* amorphous InGaZnO4, O atom (bonded to 2 In, 1 Ga and 1 Zn; 2.55 Å from the defect) at interstitial H (charge +1; as a hydroxyl; nearest metals Zn at 2.2 Å, In at 2.6 Å, Ga at 2.7 Å, In at 2.8 Å and Ga at 2.9 Å): HSE06 on r²SCAN geometries (remark: such values missed their lab check; a learned potential made the glass) oxygen-17 quadrupolar coupling C_Q -3.54 MHz